Computed values

formula; symmetry; method; remark; result
C4H8Cl2O2Sn; P2_1/c; r2SCAN+rVV10 shifted to the HSE06 gap; -; "principal index of refraction at λ = 589 nm with vibration direction 3° from c 1.66; n(589 nm) nearly ⊥ bc 1.69; n (E ∥ b, λ = 589 nm) 1.73"
Pr2O2(CN2); P-3m1; HSE06; 4f levels left out; computed bandgap 4.9 eV
Sr5Au4Ge; P4/mmm; r2SCAN; -; computed bandgap 0.0 eV
NaScPuBr6; P-31c; r2SCAN+rVV10 shifted to the HSE06 gap; -; "refractive index extrapolated to infinite wavelength 2.45; electronic dielectric constant 6.00; refractive index at 589 nm 1.64; birefringence in the long-wavelength limit 1.056; double refraction for 589 nm light 1.088; E_onset (direct absorption, α = 1/μm) 0.96 eV"